DFT results

cubic Mo<sub>2</sub>Ta in Fd-3m, No. 227 / BLYP (remark: doubtful: it includes the strain energy of another functional's geometry) / E<sub>f</sub> 0.09 eV atom⁻¹
rhombohedral Ga<sub>2</sub>V<sub>5</sub>C<sub>3</sub> in R-3m, No. 166 / SG4 / atomic volume 11.0 Å³ per atom
CsVCl6 in R-3m / GW (G0W0@r²SCAN) / computed minimum direct band gap 2.990 eV
rhombohedral Ge<sub>4</sub>SnSTe<sub>4</sub> in R-3m, No. 166 / DFT-PBEsol / atomic volume 25.2 Å³ per atom
tetragonal GeZrTi<sub>2</sub>O<sub>8</sub> in P422, No. 89 / DFT-PBEsol / E<sub>f</sub> -2.68 eV atom⁻¹
monoclinic S1 Se1 Sn2 Te2 in C2, C2 ordered phase, 50% dissimilar pairs / DFT-PBEsol / crystal density 5.497 g cm⁻³ / mean NN distance 2.616 Å / unit cell dimension a 9.460 Å / lattice constant b 12.61 Å / c-axis lattice parameter 12.95 Å / β (conventional cell) 109.2 °
PtNi3Cu3Al in R3m / DFT-r2SCAN / computed band gap 0.00 eV
Hf3ZrO8 in Cmmm / DFT-HSE06 (remark: doubtful: it includes the strain energy of another functional's geometry) / E<sub>f</sub> -3.56 eV atom⁻¹
cubic MnNaKH<sub>6</sub> in F-43m, No. 216 / DFT (LDA) / CBM effective mass 2.16 m0
cubic HgCdBe<sub>6</sub>S<sub>8</sub> in F-43m, No. 216 / DFT-r2SCAN / absorption edge at α = 10 μm⁻¹ 3.826 eV / R(589 nm) 18.47 % / index of refraction n for 589 nm light 2.507 / extinction coefficient k at 589 nm 0.000 / index of refraction n for 193 nm light 3.520 / extinction coefficient k at 193 nm 1.348
triclinic Al<sub>4</sub>B<sub>2</sub>N<sub>2</sub>As<sub>3</sub>P in P1, No. 1, under an applied pressure of 15 GPa / r²SCAN+D3(BJ) / computed band gap 0.17 eV
monoclinic C<sub>10</sub>H<sub>10</sub>O<sub>2</sub>S<sub>2</sub> in C2/c, No. 15, biaxially strained by +1.5% in the (010) plane, cell otherwise fixed / r²SCAN+rVV10 / CBM effective mass 2.38 m0